DFT results

compound, symmetry, case, theory, remark, result
defect complex of an oxygen vacancy and an added hydrogen atom near the a-Al2O3/a-InGaZnO4 heterointerface, -, "within non-crystalline InGaZnO4, 2.5 Å from interface no. 2", hybrid DFT (HSE06), one site in one model; the passivant doesn't stay bonded at the defect; includes a wider rearrangement of the stack; its depth differs with its charge; not checked against measurements, binding energy (positive if bound) relative to a free H atom (Fermi level at the CBM of amorphous InGaZnO4) 2.93 eV
W, Im-3m, substitutional manganese impurity (Mn_W), DFT (PBEsol), a doubtful electronic state, local moment on the solute 2.0 μB; change in the total moment from the defect 2.2 μB
the reaction CH3C(CH2)NC* → CH3C(CH2)N* + C* on Ni/Si-terminated NiSi(111), -, -, harmonic transition-state theory on RPBE//rev-vdW-DF2, "the surface itself rearranges; the barrier may be far too high, as the path may not begin at the reactant's lowest pose", "log10 of the forward rate constant in s⁻¹ (200 °C) 2.1; log10 of the forward rate constant in s⁻¹ (300 °C) 4.2; log10 of the forward rate constant in s⁻¹ (400 °C) 5.7; log10 of the backward rate constant in s⁻¹ (300 °C, per site at unit coverages) 0.5"
single adatom of Ru on Mo(110) with one quarter of its top-layer sites taken by W, -, -, r²SCAN+rVV10, the added element's arrangement is assumed, distance to the nearest Mo atom (at the easiest hop's saddle) 2.31 Å; height above the clean surface's outermost atom (at the easiest hop's saddle) 1.79 Å; Bader charge (at the easiest hop's saddle) -0.54 e; magnitude of its Hirshfeld spin moment (at the easiest hop's saddle) 0.00 μB
Ni-decorated Σ5 (210)[001] symmetric tilt GB in face-centred cubic Cu, -, "substitutional at Cu site, 7.0 solute atoms/nm²", DFT (r2SCAN), the solute's site lies off the boundary plane, "shortest Ni-Cu distance 2.38 Å; Bader charge of the Ni solute -0.07 e; expansion normal to the boundary, relative to the clean one -0.12 Å"
orthorhombic Hf0.5Zr0.5O2(100) on amorphous Al2O3, -, Zr atom (bonded to 7 O at 2.04 to 2.33 Å; 6.4 Å into the orthorhombic Hf0.5Zr0.5O2 from the interface) in a stack, PBEsol ΔSCF on HSE06 geometries, atoms' shifts narrowly missed their lab check; one small model of the interface; the alloy is an ordered stand-in, core-level Zr 3d binding-energy shift (relative to the mean line inside the orthorhombic Hf0.5Zr0.5O2) 0.03 eV; initial-state part of the Zr 3d shift (relative to the mean line inside the orthorhombic Hf0.5Zr0.5O2) 0.03 eV; final-state (screening) part of the Zr 3d shift (relative to the mean line inside the orthorhombic Hf0.5Zr0.5O2) 0.00 eV
"freestanding ZrO2 membrane with (101) faces and 8 cation layers, derived from the polar oIII polymorph (Pca2_1)", -, "P ∥ c, 1 × (O → NH) per face, 37 Å² cell", r²SCAN+rVV10, not checked against measurements, energy of the crystal that it was cut from relative to the bulk monoclinic (P21/c) phase 34.8 meV per cation
tetragonal (P42/nmc) HfO2 with Sn on 3.12% of the cation sites and uncompensated vacancies on 1.56% of the O sites, -, "stress-free, one quasi-random Hf31SnO63 cell", DFT-LDA, "not checked against measurements; the cell is held, and may deform if free", mean optical permittivity 5.31
InSb-I, -, "tungsten-on-indium substitution (W_In), Δμi = 0 for all elements, relative to the elemental phases", rev-vdW-DF2 with HSE06 band edges, an unsure finite-size correction; not checked against measurements, formation energy with Fermi level in mid gap 3.43 eV; most stable charge with Fermi level in mid gap 1 e
dissociation of SiClOCH(CH2N(CH3)2)(CH3)* into dmap* and SiCl* on the Ni-terminated δ-Ni2Si(100) surface (axes b < a < c), -, dmap: 1-dimethylamino-2-propoxide, r²SCAN+rVV10//rev-vdW-DF2, "the same calculation in rev-vdW-DF2 missed its lab check; the barrier may be far too high, as the path may not begin at the reactant's lowest pose", activation barrier from the adsorbed reactant 0.99 eV
reaction 3 RhCp(CO)2(g) + 4 SiH3CH3(g) → Rh3Si4(s) + 19/5 CpH(g) + 6 CO(g) + 81/10 H2(g), -, -, ωB97M(2) with measured sublimation enthalpies and rev-vdW-DF2's formation energy of the solid, the same calculation in ωB97M-V missed its lab check, reaction enthalpy at 298 K 1.11 eV
"Ne–Ir pair (neutral atoms, isolated)", -, "lowest-energy state found, zero impact parameter, as a function of c.m. collision energy", scalar-relativistic LDA, not checked against measurements, distance of closest approach (at 300 eV) 0.730 Å; distance of closest approach (at 1000 eV) 0.520 Å; distance of closest approach (at 3000 eV) 0.356 Å
clean (0001) surface of ruthenium, -, "reaction [C5H8N]* + Ru(EtCp)2 → EtCp* + [C5H8N]Ru(EtCp)* (Ru(EtCp)2 = bis(ethylcyclopentadienyl)ruthenium) at a full inhibitor layer of pentanenitrile (bound by BuCN → C5H8N* + ½ H2; 2.5 per nm²), 10 Pa gas pressure, 1.57 nm² cell", transition-state theory on optB88-vdW//r²SCAN+rVV10, "not checked against measurements; from a constrained structure, not a true saddle; the final products' energy is unknown; with estimated vibrations", "log10 of the net rate per site in s⁻¹, ignoring competing reactions (150 °C) -35.6; log10 of the net rate per site in s⁻¹, ignoring competing reactions (250 °C) -29.1; log10 of the net rate per site in s⁻¹, ignoring competing reactions (350 °C) -24.7"
zinc-blende Ge0.5Si0.5, F-43m, "tungsten-on-silicon substitution (W_Si), ordered supercell, q = 0, 2 unpaired spins, defect density 1e20 cm⁻³", HSE06 (partly with r²SCAN force constants) + T-matrix and Boltzmann transport, "the same calculation in r2SCAN missed its lab check; leaves out scattering by the defect's spin or reorientation; from a small supercell, whose images affect the defect strongly; the real, disordered material conducts heat much less well", mean phonon-defect scattering rate (0.5 THz) 0.066 ns⁻¹; mean phonon-defect scattering rate (1 THz) 1.5 ns⁻¹; mean phonon-defect scattering rate (1.5 THz) 22 ns⁻¹; mean phonon-defect scattering rate (2 THz) 290 ns⁻¹; mean phonon-defect scattering rate (3 THz) 110 ns⁻¹; mean phonon-defect scattering rate (4 THz) 78 ns⁻¹
"hydroxylated α-Al2O3(0001), with 15.3 bridging OH per nm²", -, "Ru atom (in C8H8O2Ru; bonded to 6 C, and to O of the surface) of the adsorbed product of the step Ru(chd)(CO)3 → Ru(chd)(CO)2* + CO (chd = 1,3-cyclohexadiene), coverage 0.73 per nm²", r²SCAN ΔSCF on r²SCAN+rVV10 geometries, "its lab check passed, but had no case like this; its calibration, in a metal, may not carry over; the product may have lower forms; less sure for a transition metal in a compound", "core-level Ru 3d5/2 binding energy (from the vacuum level of the adsorbate-free surface, calibrated to one measured line) 285.50 eV"
"fluorinated monoclinic HfO2(001), with 7.6 bridging F per nm²", -, "recoil ejection of Hf from the surface, kick along the outward normal to the Hf atom, which has 4 Hf-O and 2 Hf-F bonds to the surface and lies 1.13 Å below the highest atom, 1.06 nm² cell at 0 K", HSE06 on r²SCAN geometries, not checked against measurements, frozen-atom removal energy (to take neutral Hf far away with every atom frozen) 25.63 eV